Computed values

[r2SCAN+rVV10] Cs4CeAc3S8 (space group R-3m): VBM offset between the two spin channels = 1.92 eV, E_CBM(opposite spin) − E_CBM = 0.04 eV
[r2SCAN+U] Fe10OF19 (space group Amm2, no. 38): VBM offset between the two spin channels = 0.32 eV, E_CBM(opposite spin) − E_CBM = 1.49 eV